Computed values

Q: What does HSE06 hybrid DFT give for Al on Ga's site next to interstitial N in wurtzite GaN (P63mc) (charge +2, spin 1/2, about C1 symmetry, nucleus: Ga with 4 N at 1.92 to 1.97 Å, 5.36 Å from the atom with the most spin) (remark: the isotropic part lacks core polarization)?
A: The smallest-magnitude principal value of the ⁶⁹Ga hyperfine tensor is 6.64 MHz, the middle principal value of A(⁶⁹Ga) by magnitude is 6.93 MHz and the principal value of A(⁶⁹Ga) with the greatest magnitude is 9.22 MHz.

Task: estimate the r²SCAN-D4/SMD//B3LYP-D4 result for the transformation of Si(OH)3(OB(OH)2) into B(OH)3 and SiF(OH)3 by reaction with HF under aqueous conditions (non-ionized species at 1 mol·L⁻¹ in pure water, solvent not modeled explicitly) (remark: ωB97M-V favors borates' fluorination far too much, to judge by measurements; the continuum hydrates HF too weakly).
Answer: Gibbs free energy of reaction at 25 °C -47.5 kJ mol⁻¹

Q: What does PW6B95-D3(BJ)//ωB97X-D3(BJ) give for the gas-phase reaction MoF6 + SiH3NHSiH3 → Mo(N(SiH3)2)F5 + HF (second reactant: a molecular model of an imide bridge; surface modeled: silicon nitride) (remark: not checked against measurements)?
A: The enthalpy of activation at 298 K (singlet pathway, from separated reactants) is 74.5 kJ mol⁻¹.

Q: What does ωB97M-V//ωB97X-D3(BJ) give for Cl⁻ formation from gaseous SnClBr3 by electron-induced ion-pair dissociation, leaving SnBr3⁺ (remark: not checked against measurements)?
A: The Eth (thermochemical, 0 K) is 8.16 eV.

Q: What does r²SCAN+rVV10 give for the reaction BH3(g) → BH2* + H* (dissociative adsorption) at two top atoms that surface each other across a trough (bare Si and bare Si) on Si(110) surface with all other surface sites capped by H (cell cross-section 1.25 nm² parallel to the surface) (remark: not checked against measurements)?
A: The reaction energy from separated reactants to product is -2.18 eV.

Q: What does scalar-relativistic r²SCAN give for a neutral Nb atom interacting with a neutral Re atom in vacuum (lowest-lying state found, taken as positive with the positive pole at Re)?
A: The dipole moment at a separation of 0.35 Å is -0.72 D, the dipole moment at a separation of 0.4 Å is -3.84 D, the dipole moment at a separation of 0.45 Å is 0.46 D, the dipole moment at a separation of 0.5 Å is -1.14 D, the dipole moment at a separation of 0.6 Å is -0.28 D and the dipole moment at a separation of 0.7 Å is -5.16 D.

Q: What does ωB97M-V/C-PCM//B3LYP-D4 give for the aqueous cleavage of the In-Sb bond of In(OH)2(H2O)-SbH2 (a cluster model of InSb) by H3PO4 (3 further explicit waters, etchant at 1 mol/L, a path on which the metal first binds the new group) (remark: this method missed its lab check; includes the metal's uptake of water; the metal may hold too few waters)?
A: The free energy of the pre-reaction complex with respect to the isolated reactants at 25 °C is -37.6 kJ mol⁻¹, the G_rel of the 1st TS (forming In–O bond, 25 °C, zero at separated reactants) is -24.0 kJ mol⁻¹, the ΔG of the first intermediate (bond unbroken, new non-aqua ligand on the metal) vs. separated reactants at 25 °C is -74.0 kJ mol⁻¹, the TS2 free energy vs. free reactants (2 H transfers, 25 °C) is 64.9 kJ mol⁻¹, the relative Gibbs energy ΔG of INT2 (bond uncleaved, incoming non-water group bound to the metal, 25 °C, separated reactants as zero) is 10.6 kJ mol⁻¹ and the Gibbs free energy of TS3 (In-Sb bond cleavage) relative to the separated reactants at 25 °C is 16.6 kJ mol⁻¹.

Task: estimate the rev-vdW-DF2 on r²SCAN+rVV10 geometries result for one H2O molecule in hydrogenated amorphous silicon carbide (SiC:H) with 42% H (modelled as Si40C44H60) (at one cell's bottleneck, centred 1.56 Å from the nearest atom of the undisturbed glass, closest contact H to H 1.37 Å) (remark: not checked against measurements; the glass is a bond-switching model).
Answer: gas permeation barrier, taken as the maximum insertion energy along the easiest path through the glass with respect to the free gas 1.36 eV and activation energy for diffusion, from the most stable site to the top of the easiest path through the glass 1.52 eV

Task: estimate the RPBE//rev-vdW-DF2 result for CN(ads) on Cu(111) (0.9 nm² of surface per periodic cell) (remark: the surface itself rearranges; at best metastable in rev-vdW-DF2).
Answer: average formation energy ΔE_form per adsorbed species at 6.7 adsorbates/nm², with gaseous CH4, NH3 and H2 as references 3.41 eV

Q: What does PBE0-D3(BJ)/SMD//B3LYP-D4 give for Ge–S bond oxidation in GeH2(OH)-SGeH3 (GeS2 cluster model) by aqueous Br2 (stepwise oxidative pathway, 1 M etchant, 3 added explicit waters) (remark: this method missed its lab check)?
A: The free energy of the pre-reaction complex with respect to the isolated reactants at 25 °C is 26.3 kJ mol⁻¹, the free energy at 25 °C of the 1st intermediate, before bond scission, taking the separated reactants as zero is -5.5 kJ mol⁻¹, the Gibbs free energy of the second intermediate (bond cleaved, new group on the central atom) relative to the separated reactants at 25 °C is -31.6 kJ mol⁻¹, the relative Gibbs energy of IM3 at 25 °C (bond broken, new group bound to the center, separated reactants = 0) is -31.2 kJ mol⁻¹ and the Gibbs free energy of the product complex relative to the separated reactants at 25 °C is -43.5 kJ mol⁻¹.

Q: What does ωB97M-V/SMD//B3LYP-D4 give for the aqueous cleavage of the Si-O bond of Si(OCH3)2(CH=CH2)-OCH3 by acid hydrolysis with H3O⁺ (1 M etchant, 3 more waters treated explicitly, associative channel) (remark: this method missed its lab check; probably too high, as the hydronium must stay beside the bond)?
A: The electronic energy change on forming the reactant complex from the isolated reactants is -49.0 kJ mol⁻¹, the electronic energy of the first transition state (Si–O bond formation with hydrogen transfer) with respect to the isolated reactants is 8.6 kJ mol⁻¹, the electronic energy of the intermediate adduct with respect to the isolated reactants is -6.2 kJ mol⁻¹, the ΔE(TS2, Si–O cleavage + H transfer) vs. separated reactants is -1.9 kJ mol⁻¹ and the electronic energy of the exit-channel complex relative to the separated-reactant asymptote is -49.6 kJ mol⁻¹.

Task: estimate the r²SCAN + Boltzmann transport with a constant mean free path result for Au5Rb (P6/mmm) (at the r2SCAN equilibrium geometry) (remark: this method missed its lab check; a component's sign depends on the scattering that is assumed).
Answer: low-field Hall coefficient R0 for H ∥ a at T = 295 K -1.10 ×10⁻¹⁰ m³/C, low-field ordinary Hall coefficient RH at 295 K for B ∥ c -2.92 ×10⁻¹⁰ m³/C and orientationally averaged weak-field ordinary Hall coefficient at 295 K -1.71 ×10⁻¹⁰ m³/C